Calculated properties

Q: What does vdW-DF-cx give for LaNiGe (No. 109) (cell parameters taken from LaIrGe)?
A: The electronic DOS in a window of about ±0.2 eV centered on the Fermi energy is 0.856 states/eV per atom.

Task: estimate the DFT (r2SCAN) result for Sr2EuAl (No. 99).
Answer: electronic DOS in a window of about ±0.2 eV centered on the Fermi energy 0.891 states/eV per atom, mean carrier speed at the Fermi energy 2.018 10⁵ m/s, near-E_F spin polarization 41.47 % and highest spin moment of any atom 6.598 Bohr magnetons

Task: estimate the DFT-PBEsol result for Sr2Pt3Sn (No. 166).
Answer: electronic DOS in a window of about ±0.2 eV centered on the Fermi energy 0.503 states/eV per atom, polycrystalline shear modulus in the Voigt-Reuss-Hill approximation 41.74 GPa, Hill-averaged Young's modulus 111.1 GPa, C11 177.6 GPa, C12 62.82 GPa and C13 80.33 GPa

Q: What does r2SCAN+rVV10 give for Ti2ZnN (No. 194) ((0001) biaxial strain, ε = +1%)?
A: The electronic DOS in a window of about ±0.2 eV centered on the Fermi energy is 0.448 states/eV per atom, the ΔE vs. the undeformed cell is 2.677 meV atom⁻¹ and the mean in-plane stress σ_∥ (positive = tensile) is 3.517 GPa.

Q: What does AM05 give for Zn2BiS (No. 166)?
A: The electronic DOS in a window of about ±0.2 eV centered on the Fermi energy is 0.244 states/eV per atom, the mean carrier speed at the Fermi energy is 9.119 10⁵ m/s, the C11 is 120.2 GPa, the C12 is 55.30 GPa, the C13 is 50.56 GPa and the C33 is 112.8 GPa.

Q: What does optB88-vdW+U give for LuMn2Si2 (No. 139)?
A: The electronic DOS in a window of about ±0.2 eV centered on the Fermi energy is 0.496 states/eV per atom, the near-E_F spin polarization is 8.08 % and the highest spin moment of any atom is 1.711 Bohr magnetons.

Task: estimate the r2SCAN+SOC result for Ta3Pt4Cu (Pmmm) (on the lattice of Ta3Ru4Cu).
Answer: electronic DOS in a window of about ±0.2 eV centered on the Fermi energy 0.669 states/eV per atom

Task: estimate the DFT (r2SCAN) result for L12 TiIr3.
Answer: electronic DOS in a window of about ±0.2 eV centered on the Fermi energy 0.648 states/eV per atom, mean carrier speed at the Fermi energy 4.910 10⁵ m/s, direction-averaged ω_p 6.015 eV and ρ × λ (directional average) 7.931 10⁻¹⁶ Ω m²

Task: estimate the hybrid DFT (HSE06) result for Pb4GeSn3 (No. 35) (+3.6% [001] uniaxial strain).
Answer: electronic DOS in a window of about ±0.2 eV centered on the Fermi energy 0.134 states/eV per atom, ΔE vs. the undeformed cell 4.841 meV atom⁻¹ and uniaxial normal stress (compression negative) 1.177 GPa

Task: estimate the DFT-PBEsol result for TiCu2Pt2 (No. 139).
Answer: electronic DOS in a window of about ±0.2 eV centered on the Fermi energy 0.668 states/eV per atom

Q: What does optB88-vdW give for AgPtPd2 (No. 123) (remark: doubtful)?
A: The electronic DOS in a window of about ±0.2 eV centered on the Fermi energy is 1.064 states/eV per atom and the mean carrier speed at the Fermi energy is 3.169 10⁵ m/s.

Q: What does DFT (LDA) give for La2Pd2PBiO2 (P4mm) (at 10 GPa)?
A: The electronic DOS in a window of about ±0.2 eV centered on the Fermi energy is 0.430 states/eV per atom.

Q: What does DFT-PBEsol give for Co2AlGe2 (P-3m1)?
A: The electronic DOS in a window of about ±0.2 eV centered on the Fermi energy is 0.367 states/eV per atom, the polycrystalline shear modulus in the Voigt-Reuss-Hill approximation is 73.33 GPa, the Hill-averaged Young's modulus is 190.3 GPa, the C11 is 240.2 GPa, the C12 is 92.02 GPa and the C13 is 102.3 GPa.

Task: estimate the PBEsol+SOC result for MgSnSbBi (No. 160).
Answer: electronic DOS in a window of about ±0.2 eV centered on the Fermi energy 0.248 states/eV per atom and mean carrier speed at the Fermi energy 3.855 10⁵ m/s

Q: What does hybrid DFT (HSE06) give for Hf2AsP (No. 160)?
A: The electronic DOS in a window of about ±0.2 eV centered on the Fermi energy is 0.087 states/eV per atom.

Q: What does DFT (LDA) give for AuCu2In (No. 47) (cell parameters taken from AuAg2In)?
A: The electronic DOS in a window of about ±0.2 eV centered on the Fermi energy is 0.325 states/eV per atom and the mean carrier speed at the Fermi energy is 10.86 10⁵ m/s.

Task: estimate the hybrid DFT (HSE06) result for LaRh3Al2 (P6/mmm) (on the lattice of LaAg3Al2) (remark: doubtful).
Answer: electronic DOS in a window of about ±0.2 eV centered on the Fermi energy 0.514 states/eV per atom

Q: What does DFT (r2SCAN) give for Fe2PtPd (No. 123)?
A: The electronic DOS in a window of about ±0.2 eV centered on the Fermi energy is 0.608 states/eV per atom, the mean carrier speed at the Fermi energy is 4.747 10⁵ m/s, the near-E_F spin polarization is -60.75 % and the highest spin moment of any atom is 3.281 Bohr magnetons.

Task: estimate the hybrid DFT (HSE06) result for TiNb2CN2 (No. 139).
Answer: electronic DOS in a window of about ±0.2 eV centered on the Fermi energy 0.261 states/eV per atom

Task: estimate the r2SCAN-L result for InPO2 (No. 166).
Answer: electronic DOS in a window of about ±0.2 eV centered on the Fermi energy 0.179 states/eV per atom and mean carrier speed at the Fermi energy 8.796 10⁵ m/s

Q: What does GAM give for Ti5Ge (No. 65)?
A: The electronic DOS in a window of about ±0.2 eV centered on the Fermi energy is 1.247 states/eV per atom.

Task: estimate the rev-vdW-DF2 result for Sc2Cu3Zn (No. 164).
Answer: electronic DOS in a window of about ±0.2 eV centered on the Fermi energy 0.628 states/eV per atom

Task: estimate the hybrid DFT (HSE06) result for La2IrRh (No. 225).
Answer: electronic DOS in a window of about ±0.2 eV centered on the Fermi energy 0.404 states/eV per atom

Q: What does DFT (r2SCAN) give for Ru2O2IBr3 (P1)?
A: The electronic DOS in a window of about ±0.2 eV centered on the Fermi energy is 0.331 states/eV per atom.